First-principles data

* orpiment (As<sub>2</sub>S<sub>3</sub>), (010) surface, outermost layer S, subsurface S and As, from the bulk band edges: r²SCAN+rVV10 CBM depth below vacuum 3.91 eV
* double perovskite Ba<sub>2</sub>MgWO<sub>6</sub>, (100) surface, outermost layer O, subsurface 2 Ba, from the bulk band edges: DFT-HSE06 CBM depth below vacuum 0.56 eV
* LaAs2 (P21/c), (102) surface, ending in LaAs2 over LaAs2, from the bulk band edges: r²SCAN+rVV10 CBM depth below vacuum 3.32 eV
* Mg3ZnSe4 (P-43m), (211) surface, ending in half a plane of Mg2Se2 over MgZnSe2, from the bulk band edges: r²SCAN+rVV10 CBM depth below vacuum 4.16 eV